Q: What does GW (G₀W₀@HSE06) give for ordered ZnS₀.₂₅Te₀.₇₅ [#160]?
A: The computed band gap is 1.81 eV.

Q: What does PET-OMAD-S (machine-learned potential) give for LiScSe2 [P-3m1]?
A: The shear modulus (Hill average) is 30.00 GPa, the Young's modulus (Hill average) is 72.93 GPa, the elastic constant C11 is 102.5 GPa, the elastic constant C12 is 32.24 GPa, the elastic constant C13 is 14.22 GPa and the elastic constant C33 is 69.81 GPa.

Q: What does SevenNet-0+D3(BJ) (machine-learned potential) give for In2AlGaPAs3 [Cm] (remark: without LO-TO splitting)?
A: The top optical phonon is 371 cm⁻¹.

Q: What does optPBE-vdW give for ordered K₀.₅Li₀.₅TaO₃ [#225]?
A: The computed band gap is 2.25 eV.

Task: estimate the r2SCAN result for Zn6S2Te3Se [P1].
Answer: energy of formation -0.72 eV per atom

Task: estimate the PBEsol result for Cs₂PbCl₂At₂ [#139] (under uniaxial strain of +2% in the [110] direction, other dimensions fixed) (remark: without LO-TO splitting).
Answer: top optical phonon 116 cm⁻¹

Q: What does LDA give for ZrAuAl₂ [#123]?
A: The energy of formation is -0.63 eV per atom.

Q: What does r2SCAN give for Pb₄SnSTe₄ [#166]?
A: The energy of formation is -0.48 eV per atom.

Task: estimate the HSE06 result for Mg2Y3Sn [P-3m1].
Answer: lowest optical phonon at the zone centre (negative if imaginary) 79.49 cm⁻¹

Q: What does PBEsol give for ordered BaS₀.₅Te₀.₅ [#166]?
A: The lowest optical phonon at the zone centre (negative if imaginary) is 72.12 cm⁻¹, the mean lattice thermal conductivity at 300 K is 2.852 W/(m K), the lattice thermal conductivity across the c axis at 300 K is 2.642 W/(m K), the lattice thermal conductivity along the c axis at 300 K is 3.273 W/(m K) and the mean lattice thermal conductivity at 300 K with a single isotope of each element is 2.877 W/(m K).

Task: estimate the HSE06 result for Cu₂HgTe₂ [#59].
Answer: computed band gap 0.00 eV

Q: What does r2SCAN give for LaTeF [R-3m]?
A: The density is 5.484 g/cm³, the mean distance to the nearest neighbour is 2.862 Å, the lattice constant a is 4.397 Å, the lattice constant c is 30.98 Å and the mean distance from the Te site to its 4 nearest neighbours is 3.198 Å.

Q: What does r2SCAN give for IrPt₄ [#87] (+2% [110] uniaxial strain)?
A: The density of states within about 0.2 eV of the Fermi level is 1.455 states/eV per atom, the energy relative to the unstrained cell is 3.786 meV/atom and the uniaxial stress, positive in tension is 3.720 GPa.

Task: estimate the r2SCAN+rVV10 result for Sn₂MoSiO₆ [#146].
Answer: lattice constant a 5.004 Å, lattice constant c 20.29 Å, density 5.180 g/cm³, mean distance to the nearest neighbour 1.883 Å and mean distance from Sn to its 3 nearest neighbours 2.138 Å

Task: estimate the G0W0+BSE result for Rb₂ZnH₄ [#139].
Answer: refractive index at 589 nm with excitons 2.122

Task: estimate the vdW-DF-cx result for Cu3Si [I4/mmm].
Answer: density of states within about 0.2 eV of the Fermi level 0.234 states/eV per atom and mean Fermi velocity 8.902 10⁵ m/s

Q: What does r2SCAN give for Ti₂Ge₂O₇ [#12] (remark: doubtful: it relaxed to a cell whose proportions differ from the given one's by over 8%)?
A: The energy of formation is -2.37 eV per atom.

Q: What does HSE06 give for MgTiCuZn [F-43m]?
A: The volume is 15.3 Å³ per atom.

Q: What does PET-MAD-S 1.6 (machine-learned potential) give for Mg2Cd3ZnTe6 [P-4m2]?
A: The lowest optical phonon at the zone centre (negative if imaginary) is 26.98 cm⁻¹, the mean lattice thermal conductivity at 300 K is 5.296 W/(m K), the lattice thermal conductivity across the c axis at 300 K is 5.829 W/(m K), the lattice thermal conductivity along the c axis at 300 K is 4.230 W/(m K) and the mean lattice thermal conductivity at 300 K with a single isotope of each element is 5.424 W/(m K).

Q: What does DSH give for Ca4AsP11 [P1]?
A: The computed smallest direct gap is 2.120 eV.

Q: What does GAM give for Cd2Mg3ZnS6 [Cm]?
A: The energy of formation is -0.82 eV per atom.

Q: What does HISS give for RhIn₂ [#225]?
A: The elastic constant C44 is 32.70 GPa, the Poisson's ratio (Hill average) is 0.366, the longitudinal speed of sound in a polycrystal is 4.187 km/s, the transverse speed of sound in a polycrystal is 1.923 km/s and the elastic Debye temperature is 234.8 K.

Task: estimate the PBEsol result for W₄VC₅ [#187].
Answer: elastic constant C33 925.8 GPa, elastic constant C44 251.1 GPa, Poisson's ratio (Hill average) 0.231, longitudinal speed of sound in a polycrystal 7.171 km/s, transverse speed of sound in a polycrystal 4.242 km/s and elastic Debye temperature 648.0 K

Task: estimate the LDA result for Mg3NiO4 [Pm-3m] (+1.5% uniaxial strain along [110]).
Answer: largest spin moment on one atom 1.096 μB

Q: What does HSE06 give for BaAuIn [#187]?
A: The computed band gap is 0.00 eV.

Q: What does MACE-MPA-0 (machine-learned potential) give for Au₃AlGa₂O₆ [#12]?
A: The volume is 12.2 Å³ per atom.

Task: estimate the r2SCAN result for ordered Ge₀.₅Sn₀.₅S₀.₇₅Se₀.₂₅ [#160] (remark: doubtful: it relaxed to a cell whose proportions differ from the given one's by over 8%).
Answer: bulk modulus 27 GPa

Q: What does HSE06+D3 give for TiP₂O₆F₂ [#164] (+1.5% (0001) biaxial strain, out-of-plane dimension fixed)?
A: The mean distance to the nearest neighbour is 1.552 Å, the shortest distance from P to its first shell of neighbours is 1.506 Å and the longest distance from P to its first shell of neighbours is 1.543 Å.

Q: What does PBEsol+DMFT give for MnFeAl2 [P4/mmm] (+1% biaxial strain in the (100) plane)?
A: The largest lasting moment of a d shell in the paramagnet is 2.296 μB and the largest instantaneous moment of a d shell is 2.771 μB.

Task: estimate the r2SCAN result for ScPO3 [R3m].
Answer: mean electronic relative permittivity 3.541, long-wavelength refractive index (mean over directions) 1.882 and birefringence (extraordinary less ordinary index) -0.131

Q: What does HSE06 give for InSnSb [P63mc] (-1.2% uniaxial strain along [0001])?
A: The computed band gap is 0.00 eV.

Task: estimate the HSE06 result for ScGa2 [Cmcm].
Answer: computed band gap 0.00 eV